crystal & symmetry & theory & remark & ΔE relative to the Pmm2 ordered structure (57% unlike pairs) [meV atom⁻¹] \\
\hline
ReTiV$_{2}$S$_{8}$ & Amm2 & HSE06+D3(BJ) & doubtful: it includes the strain energy of another functional's geometry & 18.66 \\
SnReMo$_{2}$S$_{8}$ & Pm & HSE06+D3(BJ) & doubtful: it includes the strain energy of another functional's geometry & -9.823 \\